aqueous ligand substitution ([Ag(NO3)(H2O)3] + NO3⁻ = [Ag(NO3)2(H2O)2]⁻ + H2O), ligand, in any protonation state: nitrate
functional: DLPNO-CCSD(T)/CBS//B3LYP-D4 plus ωB97M-V/SMD solvation with no outer waters
remark: the same calculation in ωB97M-V/SMD missed its lab check; the method's mean absolute error on like measurements is 9.5 log units
binding constant expressed as log10 K at 25 °C: -0.7

formation of [V(NO3)(H2O)5]²⁺ from [V(H2O)6]³⁺ and NO3⁻ in aqueous solution with release of H2O, ligand, in any protonation state: nitrate
functional: ωB97M-V/C-PCM//B3LYP-D4 with no outer waters
remark: the same calculation in ωB97M-V/SMD missed its lab check
binding constant expressed as log10 K at 25 °C: 10.5